Calculated properties

[PBEsol on HSE06 geometries] alpha-GaN, lithium-manganese pair (Li_Ga–Mn_Ga), charge 0, spin 1, about Cs symmetry, nucleus: Mn with 4 N at 1.71 to 1.84 Å, part of the defect and with the most spin (remark: transition-metal guests' couplings missed their lab check; the orbital term is left out, and may be large): ⁵⁵Mn Fermi contact parameter = -84.2 MHz, uniaxial hyperfine parameter b of manganese-55 (defined by A∥ = a + 2b) = -23.3 MHz